DFT results

| Compound | Case | Theory | Remark | Migration barrier of the lowest-energy single hop, relative to its starting site [eV] | Dissolution energy at the saddle point of the lowest-barrier hop, relative to bulk Mo [eV] |
|---|---|---|---|---|---|
| an extra Mo atom in amorphous Ta50C25N25 | relaxed from the largest voids, mean over sites | RPBE on r2SCAN geometries | the same calculation in r2SCAN missed its lab check; a learned potential made the glass; the glass settled further at some sites; single hops understate the barrier to diffusion | 2.19 | 2.50 |